First-principles data

luzonite-type Ga3AlAs4, zinc interstitial, ordered phase of the alloy | DD-RSH-CAM | distance from the Zn atom to its nearest neighbour, As (charge +2): 2.49 Å